DFT results

[GGA-PBEsol] Rh2ScTe2Y (#122): change of the gap with temperature near 300 K at a fixed lattice = -0.084 meV/K, electronic permittivity in PBEsol = 16.70, static permittivity in PBEsol = 21.4, mean energy of the polar phonons in PBEsol = 25 meV